3-hexyne adsorbed on Ru(0001), with a quarter layer of O in hcp hollows (2×2), coverage 0.99 per nm², intact by r²SCAN+rVV10 -> shortest adsorbate–surface C–Ru distance 2.06 Å, shortest adsorbate–surface H–Ru distance 2.04 Å, maximum change in C–C bond length upon adsorption 0.178 Å, largest change in C-H bond length on adsorption 0.032 Å